First-principles data

| Formula | Case | Method | Remark | Result |
|---|---|---|---|---|
| LaOF(001) [P4/nmm]/Ti(10-10) [P6_3/mmc] stack | - | r²SCAN+rVV10 | this method missed its lab check | film material's bulk k-value (static, out-of-plane) 10.7; clamped-ion bulk permittivity of the film material in the film thickness direction 3.15 |
| TaSi2 on GaP(001) | - | DFT (r2SCAN) | - | specific interface energy γi 1.54 J m-2 |
| Zn impurity on the Ga site at the Pt(001)/GaN(0001) interface | impurity sheet density 1.42×10¹⁴ cm⁻² | hybrid DFT (HSE06) | the cell has a built-in field; a lone dopant may differ; an idealized interface; the same calculation in r2SCAN failed its lab check on Si and Ge | electron Schottky barrier height 2.23 eV; p-type Schottky barrier height 0.97 eV |
| NbRuSb(110) [F-43m]/InGaSb2(100) [P-4m2] [zincblende (110)] stack | - | r²SCAN+rVV10 | - | W_sep 2.22 J m-2; shortest interatomic distance across the interface 2.64 angstrom; interface dipole (ID) -0.03 eV |